Computed values

orthorhombic Te4 U1 Yb1 in Imm2 by r2SCAN+rVV10 → mean atoms-in-molecules (AIM) charge on Yb 1.57 e, mean atoms-in-molecules (AIM) charge on U 1.71 e, mean atoms-in-molecules (AIM) charge on Te -0.82 e
rhombohedral Co1 La2 O6 Zn1 in R-3 by r2SCAN+U → mean atoms-in-molecules (AIM) charge on La 2.16 e, mean atoms-in-molecules (AIM) charge on Zn 1.41 e, mean atoms-in-molecules (AIM) charge on Co 1.66 e, mean atoms-in-molecules (AIM) charge on O -1.23 e
monoclinic C3 Si1 V6 in P21/m by r²SCAN → mean atoms-in-molecules (AIM) charge on V 1.12 e, mean atoms-in-molecules (AIM) charge on Si -1.21 e, mean atoms-in-molecules (AIM) charge on C -1.83 e
triclinic La1 Np2 O6 in P-1 by r2SCAN+U → mean atoms-in-molecules (AIM) charge on La 2.17 e, mean atoms-in-molecules (AIM) charge on Np 2.65 e, mean atoms-in-molecules (AIM) charge on O -1.24 e
tetragonal Al1 Ca2 Ga3 Ir4 in P-4m2 by r²SCAN → mean atoms-in-molecules (AIM) charge on Ca 1.45 e, mean atoms-in-molecules (AIM) charge on Ir -1.56 e, mean atoms-in-molecules (AIM) charge on Ga 0.47 e, mean atoms-in-molecules (AIM) charge on Al 1.92 e
HfTi2Ni3PdAs4 in Pm by r²SCAN → mean atoms-in-molecules (AIM) charge on Hf 1.72 e, mean atoms-in-molecules (AIM) charge on Ti 1.44 e, mean atoms-in-molecules (AIM) charge on Ni -0.18 e, mean atoms-in-molecules (AIM) charge on Pd -0.58 e, mean atoms-in-molecules (AIM) charge on As -0.87 e
monoclinic ordered Hg0.5Cd0.5S in P21/m by r2SCAN+rVV10 → mean atoms-in-molecules (AIM) charge on Hg 0.56 e, mean atoms-in-molecules (AIM) charge on Cd 0.93 e, mean atoms-in-molecules (AIM) charge on S -0.75 e
orthorhombic B4 O7 Yb1 in Pmn21 by r²SCAN → mean atoms-in-molecules (AIM) charge on Yb 1.68 e, mean atoms-in-molecules (AIM) charge on B 2.44 e, mean atoms-in-molecules (AIM) charge on O -1.63 e
K2MnInBr6 in P-1 by r2SCAN+U+rVV10 → mean atoms-in-molecules (AIM) charge on K 0.85 e, mean atoms-in-molecules (AIM) charge on Mn 1.34 e, mean atoms-in-molecules (AIM) charge on In 1.13 e, mean atoms-in-molecules (AIM) charge on Br -0.70 e
Ca2Ag5Al5 in Amm2 by r²SCAN → mean atoms-in-molecules (AIM) charge on Ca 1.43 e, mean atoms-in-molecules (AIM) charge on Ag -1.39 e, mean atoms-in-molecules (AIM) charge on Al 0.82 e
orthorhombic Ce1 N4 Na2 W1 in Pmn21 by r²SCAN → mean atoms-in-molecules (AIM) charge on Na 0.85 e, mean atoms-in-molecules (AIM) charge on Ce 2.07 e, mean atoms-in-molecules (AIM) charge on W 2.38 e, mean atoms-in-molecules (AIM) charge on N -1.54 e
monoclinic S4 Se2 Ta2 V1 in Cm by r2SCAN+rVV10 → mean atoms-in-molecules (AIM) charge on Ta 1.88 e, mean atoms-in-molecules (AIM) charge on V 1.38 e, mean atoms-in-molecules (AIM) charge on Se -0.73 e, mean atoms-in-molecules (AIM) charge on S -0.92 e
rhombohedral As3 Y4 in R-3m by r2SCAN+rVV10 → mean atoms-in-molecules (AIM) charge on Y 1.44 e, mean atoms-in-molecules (AIM) charge on As -1.92 e
monoclinic ordered Pd3In1.5Ga0.5 in P21/m by r²SCAN → mean atoms-in-molecules (AIM) charge on Pd -0.45 e, mean atoms-in-molecules (AIM) charge on In 0.69 e, mean atoms-in-molecules (AIM) charge on Ga 0.60 e
tetragonal Ag5 La1 Sc4 in P4/mmm by r²SCAN → mean atoms-in-molecules (AIM) charge on La 1.11 e, mean atoms-in-molecules (AIM) charge on Sc 1.55 e, mean atoms-in-molecules (AIM) charge on Ag -1.46 e
Ca2Ni5Zn12 in R-3m by r²SCAN → mean atoms-in-molecules (AIM) charge on Ca 1.37 e, mean atoms-in-molecules (AIM) charge on Ni -0.34 e, mean atoms-in-molecules (AIM) charge on Zn -0.09 e
orthorhombic Ag2 Nd1 S3 Tl1 in Pnma by r²SCAN → mean atoms-in-molecules (AIM) charge on Tl 0.61 e, mean atoms-in-molecules (AIM) charge on Ag 0.36 e, mean atoms-in-molecules (AIM) charge on Nd 1.95 e, mean atoms-in-molecules (AIM) charge on S -1.09 e
monoclinic Cs1 F10 Pu3 in C2/m by r2SCAN+U → mean atoms-in-molecules (AIM) charge on Cs 0.93 e, mean atoms-in-molecules (AIM) charge on Pu 2.36 e, mean atoms-in-molecules (AIM) charge on F -0.80 e
orthorhombic Ag1 Al4 Ir1 Y2 in Amm2 by r²SCAN → mean atoms-in-molecules (AIM) charge on Y 1.64 e, mean atoms-in-molecules (AIM) charge on Ir -4.29 e, mean atoms-in-molecules (AIM) charge on Ag -2.60 e, mean atoms-in-molecules (AIM) charge on Al 0.90 e
orthorhombic Dy2 S5 Sn1 in Pbam by r²SCAN → mean atoms-in-molecules (AIM) charge on Dy 1.97 e, mean atoms-in-molecules (AIM) charge on Sn 1.71 e, mean atoms-in-molecules (AIM) charge on S -1.13 e
Ta2NbW in P4/mmm by r²SCAN → mean atoms-in-molecules (AIM) charge on Ta 0.34 e, mean atoms-in-molecules (AIM) charge on Nb 0.24 e, mean atoms-in-molecules (AIM) charge on W -0.92 e
B2 YIn in Pm-3m by r²SCAN → mean atoms-in-molecules (AIM) charge on Y 1.40 e, mean atoms-in-molecules (AIM) charge on In -1.40 e
rhombohedral Al1 Au6 Ba2 Bi1 in R-3m by r²SCAN → mean atoms-in-molecules (AIM) charge on Ba 1.41 e, mean atoms-in-molecules (AIM) charge on Au -0.81 e, mean atoms-in-molecules (AIM) charge on Al 2.04 e, mean atoms-in-molecules (AIM) charge on Bi 0.02 e
tetragonal Ba1 O4 Rb1 U1 in I4mm by r2SCAN+U → mean atoms-in-molecules (AIM) charge on Rb 0.83 e, mean atoms-in-molecules (AIM) charge on Ba 1.59 e, mean atoms-in-molecules (AIM) charge on U 2.76 e, mean atoms-in-molecules (AIM) charge on O -1.29 e